Calculated properties

Formula  Space group  System  Method  Result
TaSTe  R3m  -  r²SCAN+D3(BJ)  a 3.496 Å; cell length c 19.70 Å; density ρ 8.137 g/cm³; average nearest-neighbor distance ⟨dNN⟩ 2.576 Å; mean layer spacing 6.567 Å
IrPtGeSi  No. 26  -  DFT (PBEsol)  a 3.617 Å; lattice parameter b 6.083 Å; cell length c 5.493 Å; density ρ 13.41 g/cm³; average nearest-neighbor distance ⟨dNN⟩ 2.424 Å; smallest interatomic separation 2.392 Å
LiCl (lithium chloride)  No. 71  +1.5% biaxial strain in the (110) plane  DFT (PBEsol)  a 3.562 Å; lattice parameter b 3.632 Å; cell length c 5.137 Å
HfTiSi4  P21/m  -  DFT (PBEsol)  a 7.166 Å; lattice parameter b 3.596 Å; cell length c 7.182 Å; density ρ 6.277 g/cm³; average nearest-neighbor distance ⟨dNN⟩ 2.517 Å; lattice parameter β (conventional cell) 104.4 °
Sn3SiGe4  Cm  Bi substituting for Sn (site 1 of 3), 1 in 12  DFT (PBE)  a 15.78 Å; lattice parameter b 4.319 Å; cell length c 7.458 Å; mean distance between the dopant and its 4 nearest neighbours 2.826 Å; volume change per atom 0.996 %
Ti2ZnSn intermetallic  No. 47  -  DFT (PBEsol)  a 2.929 Å; lattice parameter b 4.012 Å; cell length c 5.686 Å
CoTe2 (cobalt telluride)  No. 58  cadmium substitutional on cobalt, 1 of 8 replaced  DFT (PBEsol)  a 5.331 Å; lattice parameter b 6.313 Å; cell length c 3.928 Å; mean distance between the dopant and its 6 nearest neighbours 2.830 Å; volume change per atom 5.094 %
PtCuSn2 intermetallic  No. 164  -  DFT-LDA  a 4.084 Å; cell length c 5.198 Å; density ρ 10.97 g/cm³; average nearest-neighbor distance ⟨dNN⟩ 2.640 Å; smallest interatomic separation 2.599 Å
Ba2ZrTiO6 (barium zirconium titanium oxide)  No. 25  vanadium substitutional on titanium, 1 of 4 replaced  r2SCAN meta-GGA  a 4.120 Å; lattice parameter b 8.103 Å; cell length c 4.178 Å; mean distance between the dopant and its 5 nearest neighbours 1.956 Å; volume change per atom -0.279 %
ZnSnBi2 intermetallic  No. 160  -  DFT (PBE)  a 4.684 Å; cell length c 22.63 Å; density ρ 6.974 g/cm³; average nearest-neighbor distance ⟨dNN⟩ 2.830 Å; smallest interatomic separation 2.729 Å
TaMoS2Se2  No. 187  -  PBE+D3(BJ)  a 3.285 Å; cell length c 12.36 Å
MnCoNi2 intermetallic  No. 47  -  DFT (PBE)  a 2.556 Å; lattice parameter b 3.549 Å; cell length c 5.053 Å; density ρ 8.378 g/cm³; average nearest-neighbor distance ⟨dNN⟩ 2.481 Å; smallest interatomic separation 2.447 Å
IrPtSi2  P21/m  Ag substituting for Ir, 1 in 8  DFT (PBEsol)  a 5.437 Å; lattice parameter b 3.575 Å; cell length c 6.012 Å; mean distance between the dopant and its 10 nearest neighbours 2.668 Å; volume change per atom 0.645 %
MnSe (manganese selenide)  No. 166  tellurium substitutional on selenium, 1 of 14 replaced  DFT (PBEsol)  a 3.768 Å; cell length c 9.190 Å; mean distance between the dopant and its 6 nearest neighbours 2.804 Å; volume change per atom 1.405 %
ScInN2 (scandium indium nitride)  No. 166  carbon substitutional on nitrogen, 1 of 14 replaced  DFT (PBEsol)  a 3.264 Å; cell length c 15.57 Å; mean distance between the dopant and its 6 nearest neighbours 2.290 Å; volume change per atom 0.781 %
Si3C  No. 160  arsenic substitutional on silicon (next to 3 C), 1 of 21 replaced  r2SCAN meta-GGA  a 3.469 Å; cell length c 17.38 Å; mean distance between the dopant and its 3 nearest neighbours 2.418 Å; volume change per atom 2.902 %